Formula  Space group  Method  Result
C10H24N2NiO6  C2  r²SCAN+rVV10  VB effective density of states at 300 K 1.6e+20 cm⁻³; ΔE to next VB (same spin) 0.52 eV; depth of the opposite-spin valence-band top below the VBM 0.39 eV
monoclinic C10H10N12NiO2  P21/c  r²SCAN+rVV10  VB effective density of states at 300 K 5.4e+20 cm⁻³; ΔE to next VB (same spin) 0.00 eV; depth of the opposite-spin valence-band top below the VBM 0.41 eV
Zn2Cr3O8  P-1  r²SCAN+U  VB effective density of states at 300 K 7.8e+19 cm⁻³; ΔE to next VB (same spin) 0.17 eV; depth of the opposite-spin valence-band top below the VBM 0.95 eV
tetragonal CoCrMnO4  P4122  r²SCAN+U  VB effective density of states at 300 K 4.5e+20 cm⁻³; ΔE to next VB (same spin) 0.13 eV; depth of the opposite-spin valence-band top below the VBM 1.59 eV
monoclinic CrO12P4  P21  r²SCAN+U  VB effective density of states at 300 K 5.6e+20 cm⁻³; ΔE to next VB (same spin) 0.00 eV; depth of the opposite-spin valence-band top below the VBM 0.23 eV
FeAmO3  Pnma  r²SCAN+U  VB effective density of states at 300 K 6.5e+19 cm⁻³; ΔE to next VB (same spin) 0.14 eV; depth of the opposite-spin valence-band top below the VBM 1.51 eV
trigonal In2Se4Zn  P3m1  r²SCAN+rVV10  VB effective density of states at 300 K 7.9e+19 cm⁻³; energy spacing of the two uppermost valence bands 0.00 eV
Cr3(P2O7)2  P-1  r²SCAN+U  VB effective density of states at 300 K 6.7e+20 cm⁻³; ΔE to next VB (same spin) 0.00 eV; depth of the opposite-spin valence-band top below the VBM 1.88 eV
tetragonal Br4FeLiRb  I-4  r²SCAN+U+rVV10  VB effective density of states at 300 K 5.3e+20 cm⁻³; ΔE to next VB (same spin) 0.96 eV; depth of the opposite-spin valence-band top below the VBM 0.28 eV
langasite-type Mn3O14P2Pb3Te  -  r²SCAN+U  VB effective density of states at 300 K 2.1e+20 cm⁻³; ΔE to next VB (same spin) 0.14 eV; depth of the opposite-spin valence-band top below the VBM 0.21 eV
triclinic Cr2Li3Mn2O8  P-1  r²SCAN+U  VB effective density of states at 300 K 3.9e+19 cm⁻³; ΔE to next VB (same spin) 0.97 eV; depth of the opposite-spin valence-band top below the VBM 0.95 eV
monoclinic Cl6CuRuTl  P21  r²SCAN+rVV10  VB effective density of states at 300 K 2.7e+20 cm⁻³; ΔE to next VB (same spin) 0.00 eV; depth of the opposite-spin valence-band top below the VBM 0.35 eV
triclinic CCoKO7P  P-1  r²SCAN+U  VB effective density of states at 300 K 2.4e+20 cm⁻³; ΔE to next VB (same spin) 0.04 eV; depth of the opposite-spin valence-band top below the VBM 0.10 eV
trigonal Cl6CsKNp  P-31c  r²SCAN+rVV10  VB effective density of states at 300 K 1.3e+21 cm⁻³; ΔE to next VB (same spin) 0.00 eV; depth of the opposite-spin valence-band top below the VBM 0.98 eV
Ba5ClMn3O12 apatite  -  r²SCAN+U  VB effective density of states at 300 K 3.9e+20 cm⁻³; ΔE to next VB (same spin) 0.00 eV; depth of the opposite-spin valence-band top below the VBM 0.03 eV
tetragonal InMgO4V  P41  r²SCAN+U  VB effective density of states at 300 K 3.6e+20 cm⁻³; ΔE to next VB (same spin) 0.00 eV; depth of the opposite-spin valence-band top below the VBM 1.98 eV